Computed values

Crystal & Symmetry & Case & Functional & Remark & Result \\
\hline
rhombohedral Ge₂BiGaTe₅ & R3m, rhombohedral & neutral vacancy on the Bi sublattice (V_Bi), supercell of 36 atoms & r2SCAN+rVV10 & - & average outward movement of the atoms coordinating the defect site -0.069 angstrom; maximum host-atom displacement 0.230 angstrom \\
tetragonal Sc₄AsTe₃ (100) & I4/mmm, tetragonal & 8.5 Å thin film & LDA & - & workfunction 3.62 eV \\
trigonal Y-Co compound Y₃Co₂ (10-11) & P-3m1, trigonal & 9.8 Å thin film & PBEsol & - & density of states within about 0.2 eV of the Fermi energy 0.775 states/eV per atom \\
tetragonal LaRh₂Si₂N & I4/mmm, tetragonal & substitutional O on the N site (O_N), 1 in every 5 substituted & r2SCAN+rVV10 & - & density of states within about 0.4 eV of the Fermi energy 0.363 states/eV per atom \\
monoclinic Pt₅Ni₃Ge₇Si & Pm, monoclinic & substitutional Al on the Ge site (Al_Ge) (site 7 of 7), 1 in every 21 substituted & optB88-vdW & doubtful: it includes the strain energy of another functional's geometry & substitution energy -1.01 eV \\
Hf2Mn3Ga & P63/mmc & - & PBEsol & - & C33 353.4 GPa; C44 83.92 GPa; Poisson's ratio (Hill) 0.298; polycrystalline longitudinal elastic wave velocity vl 5.221 km/s; speed of sound (shear waves, polycrystal) 2.800 km/s; Debye temperature (elastic) 385.6 K \\
LuLaO2 & R-3m & (11-20) surface, 6.7 Å film & SG4 & - & calculated band gap 0.00 eV \\
rhombohedral Mg₂GeO₄ & R-3, rhombohedral & neutral vacancy on the Mg sublattice (V_Mg) (site 1 of 2), vs. pure elements, 42 atoms/cell & HSE06 & doubtful: it includes the strain energy of another functional's geometry & ΔEf 10.63 eV \\
hexagonal Ir-Ga compound IrGa₂ & P-62m, hexagonal & - & LDA & doubtful: it includes the strain energy of another functional's geometry & formation enthalpy -0.35 eV atom⁻¹ \\
rhombohedral B₄PAs₂Sb (11-20) & R3m, rhombohedral & 5.1 Å thin film & r2SCAN & - & calculated band gap 0.00 eV \\
SrAu2Zn2 & P4/nmm & (100) surface, 6.8 Å film & LDA & - & workfunction 3.45 eV \\
hexagonal zirconium titanium boride (ZrTiB₄) & P6/mmm, hexagonal & (11-20) slab, 4.6 Å thin film & PBEsol+DMFT & - & largest long-lived d-shell local moment in the paramagnetic state 0.113 μ_B; largest unscreened (instantaneous) d-shell local moment 1.536 μ_B; quasiparticle mass enhancement 1.057 \\